At the r2SCAN+rVV10 level, a polar tetragonal (P4mm) PbTiO3(001) slab between the (001) faces of two short-circuited gold electrodes (TiO2-terminated, 17 cation planes thick, fcc Au electrodes lattice-matched to the film, sharp monodomain model, cation planes numbered from the interface P points away from) (remark: not checked against measurements; the electrode is strained by up to 5.7%) shows an out-of-plane polar cation–anion displacement in cation layer 1 of 0.29 Å, an out-of-plane polar cation–anion displacement in cation layer 2 of 0.30 Å, an out-of-plane polar cation–anion displacement in cation layer 3 of 0.29 Å, an out-of-plane polar cation–anion displacement in cation layer 4 of 0.35 Å, an out-of-plane polar cation–anion displacement in cation layer 5 of 0.28 Å and an out-of-plane polar cation–anion displacement in cation layer 6 of 0.35 Å.
According to r2SCAN+rVV10, a wurtzite Al0.67Sc0.33N(0001) film sandwiched between two Pt(111) electrodes under short-circuit boundary conditions (8 cation planes thick, ordered alloy with zigzag chains of the rarer cation, fcc Pt strained to fit the film, abrupt single-domain model, polarized from bottom to top, with one added H atom in the layer of cation plane 5 from the bottom, one per 55 Å², neutral cell, planes counted from the interface that the polarization points away from) (remark: not checked against measurements) has an out-of-plane polar cation–anion displacement in cation layer 1 of 0.40 Å, an out-of-plane polar cation–anion displacement in cation layer 2 of 0.46 Å, an out-of-plane polar cation–anion displacement in cation layer 3 of 0.46 Å, an out-of-plane polar cation–anion displacement in cation layer 4 of 0.45 Å, an out-of-plane polar cation–anion displacement in cation layer 5 of 0.55 Å and an out-of-plane polar cation–anion displacement in cation layer 6 of 0.56 Å.
According to r2SCAN+rVV10, a shorted capacitor of tetragonal (P4mm) BaTiO3 (001) on SrO-ended SrRuO3(001) and under Pt(001) (17 cation planes thick, ending in TiO2, cubic perovskite SrRuO3 and fcc Pt strained to fit the film, abrupt single-domain model, polarized away from the top interface, planes counted from the interface that the polarization points away from) (remark: not checked against measurements) has an out-of-plane polar cation–anion displacement in cation layer 1 of 0.05 Å, an out-of-plane polar cation–anion displacement in cation layer 2 of 0.12 Å, an out-of-plane polar cation–anion displacement in cation layer 3 of 0.13 Å, an out-of-plane polar cation–anion displacement in cation layer 4 of 0.12 Å, an out-of-plane polar cation–anion displacement in cation layer 5 of 0.13 Å and an out-of-plane polar cation–anion displacement in cation layer 6 of 0.12 Å.
At the r2SCAN+rVV10 level, a P4mm PbTiO3(001) slab between two RuO2-terminated SrRuO3(001) electrodes held at the same potential (17 cation planes thick, ending in PbO, cubic perovskite SrRuO3 strained to fit the film, abrupt single-domain model, with La in place of all the outermost cations at its top interface, polarized away from the top interface, reached by spontaneous reversal from the opposite polarity, planes counted from the interface that the polarization points away from) (remark: not checked against measurements) shows an out-of-plane polar cation–anion displacement in cation layer 1 of 0.07 Å, an out-of-plane polar cation–anion displacement in cation layer 2 of 0.30 Å, an out-of-plane polar cation–anion displacement in cation layer 3 of 0.39 Å, an out-of-plane polar cation–anion displacement in cation layer 4 of 0.28 Å, an out-of-plane polar cation–anion displacement in cation layer 5 of 0.38 Å and an out-of-plane polar cation–anion displacement in cation layer 6 of 0.29 Å.
At the r2SCAN+rVV10 level, a polar orthorhombic HfO2(111) thin film (space group Pca2_1) with chromium (111) top and bottom electrodes shorted together (6 cation layers thick, bcc Cr electrodes strained to the film, abrupt single-domain model, P relative to cubic fluorite, layers numbered from the interface P points away from) (remark: not checked against measurements; the electrode is strained by up to 5.6%) shows an out-of-plane polar cation–anion displacement in cation layer 1 of 0.17 Å, an out-of-plane polar cation–anion displacement in cation layer 2 of 0.20 Å, an out-of-plane polar cation–anion displacement in cation layer 3 of 0.19 Å, an out-of-plane polar cation–anion displacement in cation layer 4 of 0.19 Å, an out-of-plane polar cation–anion displacement in cation layer 5 of 0.20 Å and an out-of-plane polar cation–anion displacement in cation layer 6 of 0.25 Å.
According to r2SCAN+rVV10, a polar tetragonal (P4mm) BaTiO3(001) slab between the (001) faces of two short-circuited aluminum electrodes (16 cation planes thick, ending in TiO2 below and BaO above, fcc Al strained to fit the film, started as one domain, polarized toward the top interface, polarity named as it started, planes counted from the interface that the polarization points away from) (remark: not checked against measurements; the film split into two opposed domains, so its polarization and field are only means; an electrode reconstructed) has an out-of-plane polar cation–anion displacement in cation layer 1 of 0.23 Å, an out-of-plane polar cation–anion displacement in cation layer 2 of 0.14 Å, an out-of-plane polar cation–anion displacement in cation layer 3 of 0.15 Å, an out-of-plane polar cation–anion displacement in cation layer 4 of 0.11 Å, an out-of-plane polar cation–anion displacement in cation layer 5 of 0.11 Å and an out-of-plane polar cation–anion displacement in cation layer 6 of 0.07 Å.
At the r2SCAN+rVV10 level, a shorted thin-film capacitor of wurtzite-structured Al0.67Sc0.33N(0001) with Ti-terminated TiN(111) as top and bottom electrodes (8 cation planes thick, ordered alloy with zigzag chains of the rarer cation, rock-salt TiN strained to fit the film, abrupt single-domain model, polarized from bottom to top, with one added N atom in the layer of cation plane 5 from the bottom, one per 55 Å², neutral cell, planes counted from the interface that the polarization points away from) (remark: not checked against measurements; the electrode is strained by up to 5.6%) shows an out-of-plane polar cation–anion displacement in cation layer 1 of 0.67 Å, an out-of-plane polar cation–anion displacement in cation layer 2 of 0.57 Å, an out-of-plane polar cation–anion displacement in cation layer 3 of 0.58 Å, an out-of-plane polar cation–anion displacement in cation layer 4 of 0.59 Å, an out-of-plane polar cation–anion displacement in cation layer 5 of 0.53 Å and an out-of-plane polar cation–anion displacement in cation layer 6 of 0.47 Å.
According to r2SCAN+rVV10, a wurtzite AlN(0001) film sandwiched between two Pt(111) electrodes under short-circuit boundary conditions (8 cation planes thick, fcc Pt strained to fit the film, abrupt single-domain model, with 1 N added for each outermost cation at its top interface, polarized toward the top interface, planes counted from the interface that the polarization points away from) (remark: not checked against measurements; an electrode reconstructed) has an out-of-plane polar cation–anion displacement in cation layer 1 of 0.49 Å, an out-of-plane polar cation–anion displacement in cation layer 2 of 0.57 Å, an out-of-plane polar cation–anion displacement in cation layer 3 of 0.57 Å, an out-of-plane polar cation–anion displacement in cation layer 4 of 0.57 Å, an out-of-plane polar cation–anion displacement in cation layer 5 of 0.57 Å and an out-of-plane polar cation–anion displacement in cation layer 6 of 0.57 Å.
At the r2SCAN+rVV10 level, a polar tetragonal (P4mm) KNbO3(001) slab between the (001) faces of two short-circuited vanadium electrodes (17 cation planes thick, ending in KO, bcc V strained to fit the film, started as one domain, polarity named as it started, planes counted from the interface that the polarization points away from) (remark: not checked against measurements; the electrode is strained by up to 5.8%; the film split into two opposed domains, so its polarization and field are only means) shows an out-of-plane polar cation–anion displacement in cation layer 1 of 0.42 Å, an out-of-plane polar cation–anion displacement in cation layer 2 of 0.17 Å, an out-of-plane polar cation–anion displacement in cation layer 3 of 0.12 Å, an out-of-plane polar cation–anion displacement in cation layer 4 of 0.16 Å, an out-of-plane polar cation–anion displacement in cation layer 5 of 0.09 Å and an out-of-plane polar cation–anion displacement in cation layer 6 of 0.13 Å.